Gd2Li2In (space group P4/mbm) by DFT (PBEsol) (remark: without LO-TO splitting) → maximum zone-center phonon frequency (no LO-TO splitting) 402 cm^-1
SnCuPd<sub>2</sub> (space group P4/mmm, tetragonal), at 6 GPa by DFT (PBEsol) (remark: without LO-TO splitting) → maximum zone-center phonon frequency (no LO-TO splitting) 226 cm^-1
AlAgY (space group C2/m, monoclinic) by PET-OMat-S (machine-learned potential) (remark: without LO-TO splitting) → maximum zone-center phonon frequency (no LO-TO splitting) 318 cm^-1
Sn<sub>2</sub>Cu<sub>2</sub>PtCoZr<sub>2</sub> (space group P-4m2, tetragonal) by MACE-MPA-0 (machine-learned potential) (remark: without LO-TO splitting) → maximum zone-center phonon frequency (no LO-TO splitting) 209 cm^-1
CsCl-type AuSc by DFT (PBEsol) (remark: without LO-TO splitting) → maximum zone-center phonon frequency (no LO-TO splitting) 153 cm^-1
TaNbN2 (space group P3m1) by PET-MAD-S 1.6 (machine-learned potential) (remark: without LO-TO splitting) → maximum zone-center phonon frequency (no LO-TO splitting) 685 cm^-1
C8H7BrO2Ru (space group P-1) by PET-MAD-S 1.6+D3(BJ) (machine-learned potential) (remark: without LO-TO splitting) → maximum zone-center phonon frequency (no LO-TO splitting) 3212 cm^-1
Pb3Sc2Cr2As2O5 (space group I4/mmm) by SevenNet-l3i5 (machine-learned potential) (remark: without LO-TO splitting) → maximum zone-center phonon frequency (no LO-TO splitting) 664 cm^-1